Computed values

Sc3AsTe2 (space group C2/m)
functional: r²SCAN
Sc 3d electron count per atom (filled states): 1.9
EF-referenced center of mass of the occupied Sc 3d partial DOS: -2.82 eV
As 4s electron count per atom (filled states): 1.6
EF-referenced center of mass of the occupied As 4s partial DOS: -11.68 eV
As 4p electron count per atom (filled states): 4.1
EF-referenced center of mass of the occupied As 4p partial DOS: -3.58 eV

Au3Cs4 (space group I-43d)
functional: r²SCAN
unscreened plasma energy of the conduction electrons: 1.34 eV
lowest plasmon energy: 1.77 eV
energy width of the transparent range above the plasmon: 0.00 eV
solar absorptance αs (opaque): 79 %
visible transmittance T_vis at a film thickness of 10 nm: 94 %
average interband ε₂ between 800 and 2500 nm: 5.9

C15 Ir2Sc
functional: r²SCAN
R(450 nm): 72 %
R(550 nm): 72 %
R(633 nm): 69 %
R(650 nm): 68 %

Pd12AuB4 (space group Im-3)
functional: r²SCAN
total DOS at the Fermi energy calculated with SOC: 0.39 per eV per atom

palladium phosphide sulfide (space group Pbcn)
functional: r²SCAN+rVV10
C11: 55.9 GPa
C12: 35.1 GPa
C13: 27.9 GPa
C22: 240 GPa
C23: 53.3 GPa
C33: 282 GPa

PtYSi2 (space group Immm)
functional: r²SCAN
C11: 237 GPa
C12: 64.6 GPa
C13: 110 GPa
C22: 300 GPa
C23: 77.7 GPa
C33: 215 GPa

ordered Cd0.5Zn0.5Se (space group Pnma)
functional: r²SCAN+rVV10 shifted to the HSE06 gap
refractive index n (λ → ∞): 2.62
electronic dielectric constant: 6.86
refractive index at 589 nm: 2.93
birefringence Δn at long wavelengths: 0.079
birefringence value (Δn) at λ = 589 nm: 0.138
direct-transition absorption onset at α = 1 × 10⁴ cm⁻¹: 1.94 eV

Sn5Ru3Y2 (space group Ibam)
functional: r²SCAN
Sn 5p electron count per atom (filled states): 2.6
EF-referenced center of mass of the occupied Sn 5p partial DOS: -3.43 eV

Mg2K3F7 (space group I4/mmm)
functional: r²SCAN
shortest Mg–F bond length: 1.99 Å
shortest K–F bond length: 2.62 Å

Rh3MoMg2 (space group P4/mmm)
functional: r²SCAN
absolute value of eQV_zz/h at the molybdenum nucleus: 1.06 MHz
highest pure quadrupole resonance frequency of molybdenum: 0.319 MHz

ScHfSi4 (space group Amm2)
functional: r²SCAN
mean Bader atomic volume of scandium: 10.5 Å3
mean Bader atomic volume of hafnium: 13.6 Å3
mean Bader atomic volume of silicon: 18.7 Å3

C16H15ClN2OS (space group P-1)
functional: r²SCAN+rVV10
electron band mass: 7.50 m₀

Ca3SnBr8 (space group R-3m)
functional: r²SCAN+rVV10 shifted to the HSE06 gap
direct-transition absorption onset at α = 1 × 10⁴ cm⁻¹: 3.31 eV
calculated absorption onset energy minus bandgap: 0.26 eV
direct-transition absorption onset at α = 10 × 10⁴ cm⁻¹: 4.23 eV
direct contribution to the absorption coefficient at 589 nm: 0.00 per μm
ideal PCE at 0.5 μm absorber thickness (direct transitions only): 1.7 %

SnBiSr2O6 (space group P2_1/c)
functional: r²SCAN
visible transmittance T_vis at a film thickness of 10 nm: 80 %
spectral width of the indefinite-permittivity range: 0.11 eV
average interband ε₂ between 800 and 2500 nm: 0.01

PtMnCl6 (space group C2)
functional: r²SCAN+U+rVV10 shifted to the HSE06 gap
calculated absorption onset energy minus bandgap: 0.32 eV
direct-transition absorption onset at α = 10 × 10⁴ cm⁻¹: 3.06 eV
direct contribution to the absorption coefficient at 589 nm: 0.00 per μm
ideal PCE at 0.5 μm absorber thickness (direct transitions only): 5.3 %

Ga2ZnIr4Sc (space group P4/mmm)
functional: r²SCAN
main component Vzz of the EFG tensor at Sc: -0.23 ×10²¹ V/m²
asymmetry parameter of the electric field gradient at Sc: 0.00
absolute value of eQV_zz/h at the scandium nucleus: 1.24 MHz
highest pure quadrupole resonance frequency of scandium: 0.266 MHz
main component Vzz of the EFG tensor at Zn: 0.07 ×10²¹ V/m²
asymmetry parameter of the electric field gradient at Zn: 0.00

lithium tetrachlorogallate (space group I-4)
functional: r²SCAN+rVV10
shortest Ga–Cl bond length: 2.19 Å
shortest Li–Cl bond length: 2.36 Å

Pd2La2Ca (space group P4/mbm)
functional: r²SCAN
remark: metallic, and in good metals electrons carry most of the heat
Pugh's ratio B/G: 5.12
longitudinal sound velocity vL: 3.27 km s⁻¹
transverse wave speed cT: 1.29 km s⁻¹
average sound velocity: 1.46 km s⁻¹
Debye temperature TD: 145 K
glass limit of κ_lat: 0.36 W/m-K

BiPO4 (space group P21/m)
functional: r²SCAN
effective hole mass along a direction tilted 9° from the c axis: 0.56 m₀
hole effective mass along the b axis: 0.80 m₀
hole effective mass at 9° from the a* axis: 2.8 m₀

Ba3Ga3Ge2 (space group Cmcm)
functional: r²SCAN
atomic volume: 29.5 Å3/atom

AlHfB4 (space group P6/mmm)
functional: r²SCAN
E_form: -0.48 eV atom⁻¹

Ir2RuFe (space group I4/mmm)
functional: r²SCAN
bare plasma frequency ωpl: 3.44 eV
RMS Fermi velocity: 2.66 ×10⁵ m/s
resistivity–mean free path product (ρλ): 12.3 ×10⁻¹⁶ Ω m²
lowest plasma frequency ωp: 3.18 eV
largest principal plasma frequency: 3.56 eV
product of resistivity and electron mean free path along the most favourable axis: 11.8 ×10⁻¹⁶ Ω m²

FeCoRh2 (space group I-4m2)
functional: r²SCAN
maximum ρλ over the transport axes: 11.0 ×10⁻¹⁶ Ω m²
spin polarization of the current: -3 %

C4H4N8 (space group P2_1/c)
functional: r²SCAN+rVV10
shortest C–H bond length: 1.07 Å
dNN(N–N): 1.25 Å

Hf4GeAs3 (space group P-3m1)
functional: r²SCAN
C11: 202 GPa
C12: 79.0 GPa
C13: 101 GPa
C33: 226 GPa
C44: 120 GPa
C14: 1.8 GPa

AgCuPt2 (space group R3m)
functional: r²SCAN
lightness in the CIE L*a*b* color space: 83
redness (a*): 1
b* value: 5
CIELAB chroma C*: 5

NH4Fe(HCO2)Cl2 (space group C2/c)
functional: r²SCAN+U+rVV10
hole effective mass along the c axis: 11 m₀

Sn2In5Mg (space group Pbam)
functional: r²SCAN
R(450 nm): 88 %
R(550 nm): 87 %
R(633 nm): 88 %
R(650 nm): 88 %

Fe2Co3Ge (space group P-3m1)
functional: r²SCAN
Fe 3d electron count per atom (filled states): 6.6
EF-referenced center of mass of the occupied Fe 3d partial DOS: -3.75 eV
Co 3d electron count per atom (filled states): 7.9
EF-referenced center of mass of the occupied Co 3d partial DOS: -2.86 eV
Ge 4s electron count per atom (filled states): 1.5
EF-referenced center of mass of the occupied Ge 4s partial DOS: -10.39 eV

U3InLi3Se8 (space group R-3m)
functional: r²SCAN
maximum ρλ over the transport axes: 718 ×10⁻¹⁶ Ω m²
spin polarization of the current: 90 %

ScTaC2 (space group R-3m)
functional: r²SCAN
C11: 506 GPa
C12: 116 GPa
C13: 120 GPa
C33: 473 GPa
C44: 187 GPa
C14: 14.0 GPa

SmKSe4 (space group P4/nbm)
functional: r²SCAN+rVV10
electron band mass: 0.51 m₀